Computed values

Task: estimate the GGA-PBEsol result for neutral H at an interstitial site ($\mathrm{H_{i}}$) in SnC (tin monocarbide) (P6$_{3}$mc, #186) (32-atom supercell, Sn-rich conditions).
Answer: formation energy E$_{f}$ 1.82 eV

Task: estimate the SevenNet-0 (machine-learned potential) result for a neutral Te antisite on the Sb site ($\mathrm{Te_{Sb}}$) in ScGe$_{2}$SbTe$_{5}$ (P3m1, #156) (supercell size: 36 atoms, reference: pure elements) (remark: doubtful: it includes the strain energy of another functional's geometry).
Answer: formation energy E$_{f}$ 0.52 eV

Task: estimate the MACE-MPA-0+D3(BJ) (machine-learned potential) result for a neutral Se vacancy ($\mathrm{V_{Se}}$) in InGa$_{3}$SeS$_{3}$ (P3m1, #156) (supercell size: 32 atoms, reference: pure elements).
Answer: formation energy E$_{f}$ 2.74 eV

Q: What does rev-vdW-DF2 give for a neutral Cu interstitial in HfPtSe4 (P-3m1) (24-atom cell, from the pure elements)?
A: The formation energy E$_{f}$ is 0.52 eV.

Task: estimate the r²SCAN result for a neutral Al vacancy ($\mathrm{V_{Al}}$) (site 4 of 4) in Al$_{4}$P$_{3}$Sb (Cm, #8) (supercell size: 32 atoms, reference: pure elements).
Answer: formation energy E$_{f}$ 4.88 eV

Task: estimate the GGA-PBEsol result for neutral H at an interstitial site ($\mathrm{H_{i}}$) in Cu$_{6}$GaSn (P$\bar{6}$m2, #187) (supercell size: 24 atoms, reference: pure elements).
Answer: formation energy E$_{f}$ 0.40 eV

Q: What does GGA-PBE give for a neutral Cd vacancy (site 5 of 5) in Cd5S3Se2 (R3m) (30-atom cell, from the pure elements)?
A: The formation energy E$_{f}$ is 3.77 eV.

Q: What does GGA-PBEsol give for a neutral Bi vacancy in Bi2O2Se (I4/mmm) (25-atom cell, from the pure elements)?
A: The formation energy E$_{f}$ is 4.46 eV.

Q: What does PBE+D3(BJ) give for a neutral Cl vacancy ($\mathrm{V_{Cl}}$) (site 2 of 3) in Cs$_{6}$Cl$_{5}$Br (Cmmm, #65) (supercell size: 24 atoms, reference: pure elements) (remark: doubtful: it includes the strain energy of another functional's geometry)?
A: The formation energy E$_{f}$ is 4.70 eV.

Q: What does GGA-PBEsol give for a neutral Nb vacancy ($\mathrm{Vac_{Nb}}$) (site 2 of 4) in Ta$_{3}$Nb$_{4}$VN$_{8}$ (Cm, #8) (supercell size: 32 atoms, reference: pure elements)?
A: The formation energy E$_{f}$ is 4.04 eV.

Task: estimate the rev-vdW-DF2 result for a neutral Se antisite on the Te site ($\mathrm{Se_{Te}}$) in Ga$_{2}$TeSe (P6$_{3}$mc, #186) (supercell size: 32 atoms, reference: pure elements).
Answer: formation energy E$_{f}$ -0.55 eV

Q: What does LDA give for a neutral Ga vacancy ($\mathrm{V_{Ga}}$) in CuAu-I ordered InGaAs$_{2}$ (P$\bar{4}$m2, #115) (supercell size: 32 atoms, reference: pure elements)?
A: The formation energy E$_{f}$ is 3.26 eV.

Q: What does r2SCAN+D4 give for neutral F at an interstitial site ($\mathrm{F_{i}}$) in MgSiO$_{3}$ (magnesium metasilicate) (C2/m, #12) (supercell size: 30 atoms, reference: pure elements) (remark: doubtful: it includes the strain energy of another functional's geometry)?
A: The formation energy E$_{f}$ is 1.40 eV.

Task: estimate the LDA result for a neutral La interstitial ($\mathrm{La_{i}}$) in La$_{2}$NiSi$_{3}$ (P$\bar{6}$m2, #187) (supercell size: 24 atoms, reference: pure elements).
Answer: formation energy E$_{f}$ 3.15 eV

Q: What does GGA-PBE give for a neutral Ag vacancy in AgCuAl2 (P2/m) (32-atom cell, from the pure elements)?
A: The formation energy E$_{f}$ is 0.61 eV.

Task: estimate the GGA-PBEsol result for a neutral Co vacancy ($\mathrm{V_{Co}}$) in CoAu$_{3}$ (Pm$\bar{3}$m, #221) (32-atom supercell, Co-rich conditions).
Answer: formation energy E$_{f}$ -0.72 eV

Q: What does revTPSS give for neutral Li at an interstitial site ($\mathrm{Li_{i}}$) in Ti$_{5}$SiN$_{8}$ (I$\bar{4}$, #82) (supercell size: 28 atoms, reference: pure elements) (remark: doubtful: it includes the strain energy of another functional's geometry)?
A: The formation energy E$_{f}$ is -0.43 eV.

Task: estimate the LDA result for a neutral Zn vacancy ($\mathrm{V_{Zn}}$) in HgZnSe$_{2}$ (R3m, #160) (supercell size: 28 atoms, reference: pure elements) (remark: doubtful: it includes the strain energy of another functional's geometry).
Answer: formation energy E$_{f}$ 2.86 eV

Task: estimate the GGA-PBE result for a neutral Al vacancy ($\mathrm{V_{Al}}$) in In$_{2}$GaAlO$_{6}$ (R3, #146) (supercell size: 40 atoms, reference: pure elements) (remark: doubtful).
Answer: formation energy E$_{f}$ 12.11 eV

Task: estimate the GGA-PBE result for a neutral Si-on-Ge antisite in SnGeSi4 (P-1) (36-atom cell, from the pure elements) (remark: doubtful: it includes the strain energy of another functional's geometry).
Answer: formation energy E$_{f}$ -0.03 eV

Q: What does r²SCAN give for a neutral Pb vacancy ($\mathrm{V_{Pb}}$) in B1 lead monosulfide (32-atom supercell, Pb-rich conditions)?
A: The formation energy E$_{f}$ is 2.73 eV.

Task: estimate the GGA-PBE result for a neutral O vacancy ($\mathrm{V_{O}}$) (3-fold site) in PbGeO$_{4}$ (Cmmm, #65) (supercell size: 24 atoms, reference: pure elements) (remark: doubtful).
Answer: formation energy E$_{f}$ 1.62 eV

Q: What does MACE-MPA-0 (machine-learned potential) give for a neutral P antisite on the Ni site ($\mathrm{P_{Ni}}$) in NiSi$_{3}$P$_{4}$ (Fmm2, #42) (32-atom supercell at +0.75% equibiaxial strain parallel to (110), pure elements as reservoirs)?
A: The formation energy E$_{f}$ is 3.16 eV.

Q: What does MACE-MPA-0 (machine-learned potential) give for a neutral Sc vacancy ($\mathrm{V_{Sc}}$) in Y$_{2}$ScAlO$_{6}$ (R$\bar{3}$, #148) (supercell size: 40 atoms, reference: pure elements)?
A: The formation energy E$_{f}$ is 11.81 eV.

Q: What does GGA-PBEsol give for a neutral Ti antisite on the Nb site ($\mathrm{Ti_{Nb}}$) in TiNbRu$_{4}$Al$_{2}$ (R$\bar{3}$m, #166) (supercell size: 32 atoms, reference: pure elements)?
A: The formation energy E$_{f}$ is -0.34 eV.

Q: What does optB88-vdW give for a neutral Sb vacancy ($\mathrm{V_{Sb}}$) (next to 1 Al and 3 Ga) in Ga$_{4}$AlAs$_{2}$Sb$_{3}$ (R3m, #160) (supercell size: 30 atoms, reference: pure elements) (remark: doubtful: it includes the strain energy of another functional's geometry)?
A: The formation energy E$_{f}$ is 2.03 eV.

Q: What does GGA-PBE give for a neutral Si-on-Zn antisite in Co3ZnSi5 (P3m1) (36-atom cell, from the pure elements)?
A: The formation energy E$_{f}$ is -1.03 eV.

Q: What does GGA-PBE give for a neutral single vacancy ($\mathrm{V_{Si}}$) in Si (elemental silicon) (supercell size: 32 atoms, reference: pure elements)?
A: The formation energy E$_{f}$ is 3.74 eV.
As measured, Si (Fd-3m) has a vacancy formation energy of 3.6 eV (EPR).

Task: estimate the LDA result for a neutral Mo-on-Ti antisite in TiMoS2Se2 (P3m1) (24-atom cell, from the pure elements) (remark: doubtful: it includes the strain energy of another functional's geometry).
Answer: formation energy E$_{f}$ 1.65 eV

Q: What does PET-MAD-S 1.6 (machine-learned potential) give for a neutral Si vacancy ($\mathrm{V_{Si}}$) (site 8 of 9) in Si$_{3}$C (P3m1, #156) (36-atom supercell, C-rich conditions)?
A: The formation energy E$_{f}$ is -0.04 eV.

Q: What does AM05 give for a neutral N vacancy ($\mathrm{V_{N}}$) in rock-salt zirconium(III) nitride (Fm$\bar{3}$m, #225) (32-atom supercell, Zr-rich conditions) (remark: doubtful: it includes the strain energy of another functional's geometry)?
A: The formation energy E$_{f}$ is -0.34 eV.

Task: estimate the GGA-PBE result for a neutral Te vacancy ($\mathrm{V_{Te}}$) in HfSeTe (P3m1, #156) (supercell size: 27 atoms, reference: pure elements) (remark: doubtful: it includes the strain energy of another functional's geometry).
Answer: formation energy E$_{f}$ 2.58 eV